First-principles data

With r2SCAN meta-GGA, we obtain for the (210) surface of orthorhombic PtNiGe (Pnma) (treated as non-magnetic) a surface energy per unit area of 1.25 J m-2. Calculations on the (001) surface of La4C2F5 (Immm) with r2SCAN+rVV10 yield a surface energy per unit area of 0.60 J m-2. With r2SCAN+rVV10, we obtain for the (211) surface of cubic AlV3H (Pm-3m) a surface energy per unit area of 2.79 J m-2. With r2SCAN+D4, we obtain for the (001) surface of tetragonal bismuth oxyiodide (P4/nmm) a surface energy per unit area of 0.11 J m-2. With r2SCAN meta-GGA, we obtain for the (0001) surface of rhombohedral Ag4Pd9Sr4H2 (R-3m) a surface energy per unit area of 0.49 J m-2. With vdW-DF3-opt2, we obtain for the (111) surface of monoclinic BiAgCl6 (C2) (remark: perhaps lowered by a distortion) a surface energy per unit area of 0.18 J m-2. With r2SCAN meta-GGA, we obtain for the (001) surface of orthorhombic Cu3Y2CaSi3 (Amm2) a surface energy per unit area of 1.25 J m-2. With r2SCAN meta-GGA, we obtain for the (10-12) surface of NdBeSi (P63/mmc) a surface energy per unit area of 1.34 J m-2. With r2SCAN+rVV10, we obtain for the (10-10) surface of hexagonal Mo3B2S9 (P-62m) a surface energy per unit area of 1.63 J m-2. Calculations on the (100) surface of cubic AuYTe (F-43m) with r2SCAN+rVV10 (remark: perhaps lowered by a distortion) yield a surface energy per unit area of 0.58 J m-2. With r2SCAN meta-GGA, we obtain for the (110) surface of tetragonal CoLaSi3 (I4mm) (treated as non-magnetic) a surface energy per unit area of 1.35 J m-2. Calculations on the (110) surface of tetragonal Rh3P2 (P-4m2) with r2SCAN meta-GGA yield a surface energy per unit area of 1.55 J m-2. Calculations on the (120) surface of orthorhombic NiSi2 (nickel disilicide) (Pnnm) (treated as non-magnetic) with r2SCAN meta-GGA yield a surface energy per unit area of 1.38 J m-2. Calculations on the (001) surface of BiICl2 (C2/m) with optB86b-vdW yield a surface energy per unit area of 0.11 J m-2. Calculations on the (221) surface of L12 Pt3Zn (Pm-3m) with GGA-PBE yield a surface energy per unit area of 1.54 J m-2. Calculations on the (111) surface of FeSi53 (F-43m) with r2SCAN meta-GGA yield a surface energy per unit area of 1.40 J m-2. Calculations on the (310) surface of cubic Co4P6N12S (I-43m) with r2SCAN meta-GGA yield a surface energy per unit area of 2.10 J m-2. Calculations on the (10-11) surface of trigonal PtBaSbH (P3m1) with r2SCAN+rVV10 yield a surface energy per unit area of 0.72 J m-2. With r2SCAN+rVV10, we obtain for the (110) surface of cubic BaCsAs (F-43m) a surface energy per unit area of 0.30 J m-2. Calculations on the (01-12) surface of BaNi12Be6 (R-3m) (no spin) with r2SCAN meta-GGA yield a surface energy per unit area of 2.00 J m-2. Calculations on the (001) surface of NaSrRhSi (P4/nmm) with r2SCAN+rVV10 yield a surface energy per unit area of 0.39 J m-2. With GGA-PBE, we obtain for the (011) surface of orthorhombic Th3CN2 (Immm) a surface energy per unit area of 1.28 J m-2. With GGA-PBE, we obtain for the (100) surface of B2 BePd a surface energy per unit area of 1.76 J m-2. Calculations on the (10-17) surface of rhombohedral BiSCl (bismuth sulfochloride) (R-3m) with r2SCAN+rVV10 yield a surface energy per unit area of 0.32 J m-2. With r2SCAN+rVV10, we obtain for the (001) surface of monoclinic Th2H3N3 (Cm) a surface energy per unit area of 0.29 J m-2. With vdW-DF3-opt2, we obtain for the (0001) surface of rhombohedral BiNaCl6 (R-3) a surface energy per unit area of 0.12 J m-2. Calculations on the (0001) surface of hexagonal Hf4NS (P6_3/mmc) (differently terminated) with r2SCAN meta-GGA yield a surface energy per unit area of 2.27 J m-2. Calculations on the (001) surface of B11 TiAu (P4/nmm) with r2SCAN meta-GGA yield a surface energy per unit area of 1.58 J m-2. Calculations on the (10-1) surface of monoclinic SnCs2O2 (P2_1/c) with r2SCAN+rVV10 yield a surface energy per unit area of 0.28 J m-2. With GGA-PBE, we obtain for the (100) surface of cubic Rh3Th (Pm-3m) a surface energy per unit area of 1.92 J m-2. Calculations on the (111) surface of cubic CsFeC3N3 (Fm-3m) (treated as non-magnetic) with r2SCAN+rVV10 yield a surface energy per unit area of 1.22 J m-2. With r2SCAN+rVV10, we obtain for the (100) surface of Y2MgOs (Fm-3m) a surface energy per unit area of 1.17 J m-2.